* Ce-doped tetragonal Hf0.5Zr0.5O2 (P42/nmc) with 6.25% of the cation sites substituted, clamped to the polar phase's (111) plane at +1% biaxial strain, in its own lowest orientation, one quasi-random Hf15Zr15Ce2O64 cell: HSE06 on r2SCAN+rVV10 geometries (remark: not checked against measurements) calculated energy band gap (counting any defect levels) 4.24 eV
* Sn-doped polar orthorhombic ZrO2 (Pca2₁) with Sn on 3.12% of cation sites, stress-free, one quasi-random Zr31SnO64 cell, uniform polarization reversal with the polar and spacer layers swapping roles: HSE06 on r2SCAN+rVV10 geometries (remark: the band's highest image may be no saddle; another path to the same state is lower) calculated energy band gap (at the transition state) 5.82 eV
* B4 Al0.75Sc0.25N with 4.17% cation deficiency and 4.17% nitrogen deficiency in the form of charge-compensating vacancies, stress-free, one quasi-random Al34Sc12N46 cell: DFT-HSE06 (remark: this method missed its lab check) calculated energy band gap (counting any defect levels) 2.87 eV
* orthorhombic antipolar HfO2 (space group No. 61, Pbca) containing uncompensated oxygen vacancies on 1.56% of the O sublattice, clamped to the polar phase's (111) plane at +2% biaxial strain, in its own lowest orientation, Hf32O63 cell: DFT-r2SCAN (remark: not checked against measurements) calculated energy band gap (counting any defect levels) 1.92 eV
* Hf0.25Zr0.75O2, polar orthorhombic Pca21 structure, O sublattice 1.56% vacant with no charge compensation, stress-free, one quasi-random Zr24Hf8O63 cell, uniform polarization reversal through the tetragonal structure: HSE06 on r2SCAN+rVV10 geometries calculated energy band gap (at the transition state) 2.30 eV
* wurtzite AlN containing 25 at.% scandium relative to total cations, (0001) film at -2% biaxial strain, one quasi-random Al36Sc12N48 cell: r2SCAN+rVV10 (remark: the same calculation in HSE06 missed its lab check) calculated energy band gap (counting any defect levels) 4.08 eV
* Sr-doped polar orthorhombic Hf0.5Zr0.5O2 (Pca2₁) with Sr on 3.12% of cation sites and charge-compensating vacancies on 1.56% of O sites, (111) film at -1% biaxial strain, one quasi-random Zr16Hf15SrO63 cell: DFT-r2SCAN (remark: not checked against measurements) calculated energy band gap (counting any defect levels) 4.11 eV
* Hf-doped rocksalt Al0.75Sc0.25N with Hf on 12.5% of cation sites and charge-compensating cation vacancies on 4.17%, stress-free, one quasi-random Al28Sc12Hf6N48 cell: HSE06 on r2SCAN+rVV10 geometries (remark: this method missed its lab check) calculated energy band gap (counting any defect levels) 1.69 eV
* tetragonal (P42/nmc) ZrO2 with Si on 6.25% of the cation sites and uncompensated vacancies on 3.12% of the O sites, stress-free, one quasi-random Zr30Si2O62 cell: DFT (LDA) (remark: not checked against measurements) calculated energy band gap (counting any defect levels) 0.95 eV
* Ti-doped tetragonal Hf0.5Zr0.5O2 (P42/nmc) with 6.25% of the cation sites substituted, clamped to the polar phase's (111) plane at -3% biaxial strain, in its own lowest orientation, one quasi-random Hf15Zr15Ti2O64 cell: HSE06 on r2SCAN+rVV10 geometries (remark: not checked against measurements; the tetragonal cell is distorted, and is tetragonal only on average) calculated energy band gap (counting any defect levels) 4.72 eV
* Hf0.5Zr0.5O2 (Pca2₁), (001) film at +1% biaxial strain, one quasi-random Hf16Zr16O64 cell, lowest unconstrained path found for polarization reversal in 32 formula units: HSE06 on r2SCAN+rVV10 geometries (remark: the saddle is unconfirmed) calculated energy band gap (at the transition state) 5.80 eV
* TiO2 in the anatase structure, (001) film at +1% biaxial strain, space group I41/amd: DFT-PBEsol (remark: not checked against measurements) calculated energy band gap 2.05 eV